{"compound": "AgCa2Ge", "space_group": "Amm2", "system": "(010)-oriented surface, thickness t = 3.9 Å", "method": "GGA-PBEsol", "mean nearest-neighbor separation [Å]": 2.775, "geometric slab thickness excluding atomic radii [Å]": 2.834, "min. internuclear distance [Å]": 2.605}
{"compound": "FeRu3", "space_group": "P63/mmc", "system": "(0001) surface, 10.4 Å film", "method": "GGA-PBEsol", "remark": "doubtful", "mean nearest-neighbor separation [Å]": 2.500, "geometric slab thickness excluding atomic radii [Å]": 8.214, "min. internuclear distance [Å]": 2.457}
{"compound": "Mo3KTe3", "space_group": "P6_3/m", "system": "(0001)-oriented surface, thickness t = 9.1 Å", "method": "GGA-PBEsol", "mean nearest-neighbor separation [Å]": 2.785, "geometric slab thickness excluding atomic radii [Å]": 7.062, "min. internuclear distance [Å]": 2.407}
{"compound": "vanadium disilicide", "system": "(0001) slab, about 8 Å thick, with tantalum in place of the outermost vanadium", "method": "GGA-PBEsol", "mean nearest-neighbor separation [Å]": 2.499, "thickness excluding van der Waals radii [Å]": 6.492, "first-neighbor distance from a substitutional site to the film's host atoms [Å]": 2.528}